DFT-r2SCAN predicts that P at the Σ3 (111)[1-10] symmetric tilt grain boundary in bcc Mo (substituting on the most open Mo site, one solute atom per 0.69 nm²) (remark: this method missed its lab check) has a segregation energy ΔE_seg from a bulk Mo substitutional site (negative if bound) of -0.36 eV.